hexagonal BaNiO3 [No. 186], Ag on the Ni site (AgNi), 1/6 substitution by PBEsol+SOC => total spin moment per cell 0.998 Bohr magnetons, highest spin magnetic moment among all atomic sites 0.286 Bohr magnetons, maximum magnitude of the site-projected orbital moment 0.009 Bohr magnetons
trigonal Pb6S5Se [No. 164], N on the S site (NS) (site 2 of 3), 1/15 substitution by N12 (remark: doubtful: the moment doesn't fit the electron count, so bands are partly filled on this k-mesh) => total spin moment per cell 0.733 Bohr magnetons, highest spin magnetic moment among all atomic sites 0.102 Bohr magnetons